DFT results

Formula; Space group; Case; Theory; Remark; Result
GaZn₂SrSi; No. 107; -; optB86b-vdW; doubtful: it includes the strain energy of another functional's geometry; ΔHf -0.38 eV per atom
Al₃NiRu₂; No. 164; +3% biaxial strain parallel to (0001); DFT (PBEsol); -; volume 13.2 Å³ per atom